Calculated properties

HfCl4 adsorbed on a full inhibitor layer of butanal (bound by butanal → C4H7O* + ½ H2; 5.4 per nm²), less one molecule per cell, on bare Pt(111) (1.67 nm² cell) was studied in r2SCAN+rVV10 (remark: not checked against measurements; the reference layer relaxed to a lower form), where its molecular E_ads, negative for exothermic adsorption equals -1.40 eV.

H2 adsorbed on amorphous TiO2 with 4.1 OH per nm², carrying the product of O-H* + Mo(MeCp)(CO)2(NO) → O-Mo(CO)2(NO)* + MeCpH (1.46 nm² cell, gas at 10 Pa) was studied in transition-state theory on optB88-vdW//r2SCAN+rVV10 (remark: not checked against measurements; one patch of a glass that a learned potential made; with estimated vibrations), where its log10(equilibrium coverage) of the molecularly adsorbed species at 250 °C, as a fraction of sites and with reactions neglected equals -9.4.

Within transition-state theory on r2SCAN+rVV10, tricarbonyl(trimethylenemethane)ruthenium adsorbed on a full inhibitor layer of (dimethylamino)dimethyl(3,3,3-trifluoropropyl)silane (bound by SiMe2(C2H4CF3)(NMe2) + H* → SiC5H10F3* + C2H7N; 2.1 per nm²), less one molecule per cell, on OH-terminated amorphous SiO2 (4.1 OH nm⁻²) (1.45 nm² cell, gas at 10 Pa) (remark: not checked against measurements; one patch of a glass that a learned potential made; the slab has a lower form; with estimated vibrations) is found to have a log10(equilibrium coverage) of the molecularly adsorbed species at 250 °C, as a fraction of sites and with reactions neglected of -8.1.

The reaction [CH3S]* + Ru(tmm)(CO)3 → [CH3S]Ru(tmm)(CO)2* + CO (Ru(tmm)(CO)3 = tricarbonyl(trimethylenemethane)ruthenium) at a full inhibitor layer of methanethiol (bound by MeSH → CH3S* + ½ H2; 6.1 per nm²) on pristine Cu(111) (1.48 nm² cell, gas at 10 Pa) was studied in transition-state theory on r2SCAN+rVV10 (remark: not checked against measurements; an unconfirmed saddle; with estimated vibrations), where its lg(r_net / s⁻¹) per site, competing pathways excluded, T = 150 °C equals -19.2, its lg(r_net / s⁻¹) per site, competing pathways excluded, T = 250 °C equals -15.8 and its lg(r_net / s⁻¹) per site, competing pathways excluded, T = 350 °C equals -13.4.

The reaction [C5H7O2]* + MoO2Cl2 → Cl* + [C5H7O2]MoO2Cl* at a full inhibitor layer of acetylacetone (enol) (bound by Hacac + OH* → C5H7O2* + H2O; 2.8 per nm²), less one molecule per cell, on wurtzite CoO(0001) with 5.7 bridging OH per nm² (a model of cobalt's native oxide) (1.40 nm² cell) was studied in r2SCAN+rVV10 (remark: not checked against measurements), where its ΔETS (vs. separated reactants) equals -1.58 eV and its ΔEr for forming the adsorbed products from the non-interacting reactants equals -2.13 eV.

The reaction Ru(EtCp)2 → C14H17Ru* + H* (by C-H scission; Ru(EtCp)2 = bis(ethylcyclopentadienyl)ruthenium) at a full inhibitor layer of aniline (bound by aniline → C6H6N* + ½ H2; 2.7 per nm²), less one molecule per cell, on pristine W(110) (1.48 nm² cell, gas at 10 Pa) was studied in transition-state theory on optB88-vdW//r2SCAN+rVV10 (remark: not checked against measurements; a higher saddle may lie on the way; a spectator ligand has slipped on or left its metal; an unconfirmed saddle; assumes that the H is carried off; with estimated vibrations), where its lg(r_net / s⁻¹) per site, competing pathways excluded, T = 150 °C equals 4.0, its lg(r_net / s⁻¹) per site, competing pathways excluded, T = 250 °C equals 3.2 and its lg(r_net / s⁻¹) per site, competing pathways excluded, T = 350 °C equals 2.4.

The reaction Mo(CO)6 → Mo(CO)5* + CO* at a full inhibitor layer of hexanethiol (bound by HexSH → C6H13S* + ½ H2; 5.6 per nm²), less one molecule per cell, on bare TiN(100) (1.78 nm² cell, gas at 10 Pa) was studied in transition-state theory on optB88-vdW//r2SCAN+rVV10 (remark: not checked against measurements; from a constrained structure, not a true saddle; the final products' energy is unknown; with estimated vibrations), where its lg(r_net / s⁻¹) per site, competing pathways excluded, T = 150 °C equals -73.1, its lg(r_net / s⁻¹) per site, competing pathways excluded, T = 250 °C equals -59.5 and its lg(r_net / s⁻¹) per site, competing pathways excluded, T = 350 °C equals -50.3.

Within transition-state theory on HSE06-D3(BJ)//r2SCAN+rVV10, the reaction O-[C3H9Si]* + Ru(EtCp)2 → O-Ru(EtCp)* + [C3H9Si]EtCp (Ru(EtCp)2 = bis(ethylcyclopentadienyl)ruthenium) at a full inhibitor layer of (dimethylamino)trimethylsilane (bound by SiMe3(NMe2) + H* → SiC3H9* + C2H7N; 3.3 per nm²), less one molecule per cell, on OH/H-terminated Si0.5Ge0.5(100) (Si-OH and Ge-H on every dimer, alternating from side to side along the row) (1.22 nm² cell, gas at 10 Pa) (remark: not checked against measurements; from a constrained structure, not a true saddle; one random arrangement of the alloy; with estimated vibrations) is found to have a log10(k/s⁻¹) from the adsorbed state at 250 °C of -40.7.

H2O adsorbed on a full inhibitor layer of acetic acid (bound by AcOH + OH* → C2H3O2* + H2O; 6.7 per nm²) on OH-terminated amorphous HfO2 (6.7 OH nm⁻²) (1.19 nm² cell) was studied in transition-state theory on HSE06-D3(BJ)//r2SCAN+rVV10 (remark: r2SCAN+rVV10 missed its lab check on layers' densities and losses; one patch of a glass that a learned potential made), where its Arrhenius desorption activation energy of the intact molecule at 250 °C equals 0.47 eV, its lg(k_des/s⁻¹), molecular desorption, T = 150 °C equals 10.3, its lg(k_des/s⁻¹), molecular desorption, T = 250 °C equals 11.4, its lg(k_des/s⁻¹), molecular desorption, T = 350 °C equals 12.1 and its lg(k_des/s⁻¹), molecular desorption, T = 450 °C equals 12.6.

Within transition-state theory on rev-vdW-DF2//r2SCAN+rVV10, the reaction MoOCl4 → MoOCl3* + Cl* on NiAl (110), bare (0.92 nm² cell, gas at 10 Pa) (remark: this method missed its lab check on sticking probabilities) is found to have a log10(k/s⁻¹) from the adsorbed state at 250 °C of 12.1.

The reaction O-H* + Ru(tmm)(CO)3 → O-Ru(CO)3(tmm·H)* (Ru(tmm)(CO)3 = tricarbonyl(trimethylenemethane)ruthenium) at a full inhibitor layer of aniline (bound by aniline + OH* → C6H6N* + H2O; 2.7 per nm²), less one molecule per cell, on a-MoO3 surface (4.1 OH nm⁻²) representing the native oxide of molybdenum (1.46 nm² cell) was studied in rev-vdW-DF2//r2SCAN+rVV10 (remark: not checked against measurements; a structure isn't fully relaxed; one patch of a glass that a learned potential made), where its ΔEr for forming the adsorbed products from the non-interacting reactants equals -0.32 eV.

Mo(CO)6 adsorbed on a full inhibitor layer of acetic acid (bound by AcOH → C2H3O* + O* + ½ H2; 3.9 per nm²) on pristine Mo(110) (1.54 nm² cell, gas at 10 Pa) was studied in transition-state theory on optB88-vdW//r2SCAN+rVV10 (remark: not checked against measurements; with estimated vibrations), where its log10(equilibrium coverage) of the molecularly adsorbed species at 250 °C, as a fraction of sites and with reactions neglected equals -6.7.